Calculated properties

SevenNet-l3i5 (machine-learned potential) gives tetragonal Mg2CoPtCu4 intermetallic [I4/mmm, No. 139] (remark: not the ground state) a softest optical mode frequency at q = 0 (negative if unstable) of 40.87 1/cm.
r²SCAN gives rhombohedral Sr2CuZn intermetallic [R3m, No. 160] (with the lattice vectors of Sr2PtZn) a softest optical mode frequency at q = 0 (negative if unstable) of 64.88 1/cm.
PBEsol gives Ti5In [P-62m] (-1% biaxial strain in the (0001) plane) a softest optical mode frequency at q = 0 (negative if unstable) of 116.1 1/cm.
PET-OMAD-S (machine-learned potential) gives tetragonal tungsten gallium phosphide W2GaP [P4mm, No. 99] a softest optical mode frequency at q = 0 (negative if unstable) of 134.2 1/cm.